Calculated properties

Compound  Symmetry  System  Theory  Remark  Defect formation energy [eV]
Fe₄Pt₃Pd  P4/mmm  neutral Pd vacancy, 32-atom simulation cell, with respect to the elemental phases  MACE-MPA-0 (machine-learned potential)  -  1.84
Ca₂CdAs₂  Cmc2₁  neutral As vacancy (8-fold site), 30-atom simulation cell, with respect to the elemental phases  MACE-MPA-0+D3(BJ) (machine-learned potential)  -  2.91
YInAl₆N₈  Pm  neutral Al vacancy (site 2 of 6), 32-atom simulation cell, with respect to the elemental phases  r2SCAN meta-GGA  -  8.43
W3MoS4Se2Te2  P3m1  neutral Mo vacancy, 48-atom cell, from the pure elements  SCAN+rVV10  doubtful: it includes the strain energy of another functional's geometry  6.38
WMo3S2Te6  Cm  neutral Te vacancy (site 3 of 6), 24-atom cell, from the pure elements  r²SCAN+rVV10  -  3.06
LaAu₇Zn₅  C2  neutral Au vacancy (next to 6 Au, 2 La and 4 Zn), 26-atom simulation cell, with respect to the elemental phases  HSE06 hybrid DFT  doubtful: it includes the strain energy of another functional's geometry  0.86
Hf₃CrAl₂C₂  P3m1  neutral N interstitial, 32-atom simulation cell, with respect to the elemental phases  PET-OMat-S (machine-learned potential)  -  -1.38
YSc₂GaN  P4/mmm  neutral B interstitial, 30-atom simulation cell, with respect to the elemental phases  r2SCAN meta-GGA  -  0.13
CuZnRhO4  Imma  neutral Zn-on-Rh antisite, 28-atom cell, from the pure elements  MACE-MPA-0 (machine-learned potential)  -  -0.31
CoTi₂Si₂  P4/mbm  neutral Si vacancy, 30-atom simulation cell, with respect to the elemental phases  HSE06 hybrid DFT  doubtful: it includes the strain energy of another functional's geometry  3.69
YNbN₂  Pnma  neutral N vacancy (next to 3 Nb and 3 Y), 32-atom simulation cell, with respect to the elemental phases  r2SCAN meta-GGA  -  3.26
Pt₃In₈Ga  Pm-3m  neutral Pt vacancy, 24-atom simulation cell, with respect to the elemental phases  PET-MAD-S 1.6 (machine-learned potential)  -  2.08
Sc₂Zn₃Al  P6₃/mmc  neutral Al antisite on the Sc site, 36-atom simulation cell, with respect to the elemental phases  DFT (PBEsol)  -  0.98
ScAuIn₅  P4/mmm  neutral In antisite on the Au site, 28-atom simulation cell, with respect to the elemental phases  HSE06 hybrid DFT  doubtful: it includes the strain energy of another functional's geometry  1.63
TiAlN  I-4m2  neutral Al vacancy, 30-atom cell, from the pure elements  HSE06 hybrid DFT  doubtful: it includes the strain energy of another functional's geometry  0.77
MgPb₄S₅  Immm  neutral S vacancy (site 3 of 3), 30-atom simulation cell, with respect to the elemental phases  TM  doubtful: it includes the strain energy of another functional's geometry  2.21
Ti2Mn2Ir2AlGe  P-4m2  neutral Ir-on-Ge antisite, 32-atom cell, from the pure elements  r2SCAN meta-GGA  -  0.51
LaRh₂PtB  P4/mmm  neutral B vacancy, 30-atom simulation cell, with respect to the elemental phases  r2SCAN meta-GGA  -  0.93
TeSe₂  C2  neutral Te vacancy, Te-rich limit, 24-atom supercell  r²SCAN+D3(BJ)-ATM  -  1.45
SnGeSi₄N₈  I-4  neutral Sn vacancy, 56-atom simulation cell, with respect to the elemental phases  SevenNet-l3i5 (machine-learned potential)  -  6.58
Zr₄GaAl  P4/mcc  neutral Ga vacancy, 24-atom simulation cell, with respect to the elemental phases  WC  doubtful: it includes the strain energy of another functional's geometry  2.82
Ga2NP  Cm  neutral N vacancy (site 2 of 3), 24-atom cell, from the pure elements  MACE-MPA-0 (machine-learned potential)  -  1.65
CaAgAsO4  Cmcm  neutral As-on-Ag antisite, 28-atom cell, from the pure elements  HSE06 hybrid DFT  -  2.35
VTiTaC₃  P3m1  neutral O interstitial, 24-atom simulation cell, with respect to the elemental phases  r²SCAN+rVV10  -  2.62